1. clean (100)-oriented TiN surface, surface Ti atom (bonded to 5 N, and to N of the adsorbate; 0.1 Å below the adsorbate-free surface's top heavy atom) beside intact adsorbed Zr(NMe2)4, adsorption density 0.86 nm⁻²: PBEsol ΔSCF on r²SCAN+rVV10 geometries (remark: its lab check passed, but had no case like this) Ti 2p3/2 CLS relative to the substrate component -0.10 eV
2. clean (001)-oriented C54 TiSi2 surface, surface Ti atom (bonded to 8 Si, and to F of the adsorbate; 2.1 Å below the adsorbate-free surface's top heavy atom) beside intact adsorbed MoF6, adsorption density 0.64 nm⁻²: RPBE ΔSCF on r²SCAN+rVV10 geometries (remark: its lab check passed, but had no case like this; the thin slab distorts; the surface is metastable, as it has a lower form; partly dissociated, with a bond stretched by over 18%; at best metastable, as a reacted form is lower; a bond of the surface opens) Ti 2p3/2 CLS relative to the substrate component 0.56 eV